[r²SCAN] tetragonal Ru3Pt5 in P4/mmm, Ag replacing Ru (site 2 of 2), x_Ag = 8.33%: DOS near EF (about ±0.4 eV) = 1.260 states/eV per atom